First-principles data

We ran PET-OMAD-S (machine-learned potential) on rock-salt PbSe (space group Fm-3m) (-2% uniaxial strain along [111]) and found that its total energy per atom referenced to zero strain is 0.973 meV/atom and its uniaxial stress (+ tensile, − compressive) is -0.535 GPa.

When Bi2Sb2Se3Te3 (space group No. 160) (-1% uniaxial strain along [11-20]) is calculated with PET-OMAD-S+D3(BJ) (machine-learned potential), the total energy per atom referenced to zero strain is 0.386 meV/atom and the uniaxial stress (+ tensile, − compressive) is -0.422 GPa.